formula	symmetry	functional	result
B1 Ni4 Pb1	P4/mmm	PET-OMat-S (machine-learned potential)	shear modulus (VRH average) 40.95 GPa; Hill Young's modulus EH 111.7 GPa; c11 187.5 GPa; c12 160.3 GPa; c13 81.46 GPa; c33 218.0 GPa
Rh10 V1 W1	Imm2	SevenNet-0 (machine-learned potential)	shear modulus (VRH average) 58.65 GPa; Hill Young's modulus EH 163.4 GPa; ν (Hill average) 0.393; longitudinal sound velocity vl (polycrystalline) 5.207 km s⁻¹; shear sound speed (polycrystalline) 2.184 km s⁻¹; Debye temperature (elastic) 303.5 K
Cs4Ag2PAs	Amm2	PET-MAD-S 1.6 (machine-learned potential)	shear modulus (VRH average) 8.64 GPa; Hill Young's modulus EH 22.33 GPa; ν (Hill average) 0.292; longitudinal sound velocity vl (polycrystalline) 2.443 km s⁻¹; shear sound speed (polycrystalline) 1.324 km s⁻¹; Debye temperature (elastic) 133.3 K
In1 S2 Y1	Cmme	PET-MAD-S 1.6 (machine-learned potential)	shear modulus (VRH average) 25.91 GPa; Hill Young's modulus EH 65.78 GPa; ν (Hill average) 0.269; longitudinal sound velocity vl (polycrystalline) 4.111 km s⁻¹; shear sound speed (polycrystalline) 2.310 km s⁻¹; Debye temperature (elastic) 269.5 K
V2SiAs2S2	P-6m2	PET-MAD-S 1.6 (machine-learned potential)	shear modulus (VRH average) 38.29 GPa; Hill Young's modulus EH 101.3 GPa; c11 147.3 GPa; c12 103.5 GPa; c13 48.64 GPa; c33 165.7 GPa
Sc2Zr2Se3S3	Pm	r2SCAN	shear modulus (VRH average) 37.58 GPa; Hill Young's modulus EH 89.40 GPa; ν (Hill average) 0.190; longitudinal sound velocity vl (polycrystalline) 4.754 km s⁻¹; shear sound speed (polycrystalline) 2.942 km s⁻¹; Debye temperature (elastic) 338.9 K
Cr1 Hf1 Ir6	P4/mmm	MACE-MPA-0 (machine-learned potential)	shear modulus (VRH average) 178.2 GPa; Hill Young's modulus EH 447.9 GPa; c11 493.2 GPa; c12 216.1 GPa; c13 213.4 GPa; c33 485.5 GPa
Bi1 Na2 Tl1	Pmmn	PBEsol	shear modulus (VRH average) 16.67 GPa; Hill Young's modulus EH 40.76 GPa; ν (Hill average) 0.223; longitudinal sound velocity vl (polycrystalline) 2.595 km s⁻¹; shear sound speed (polycrystalline) 1.550 km s⁻¹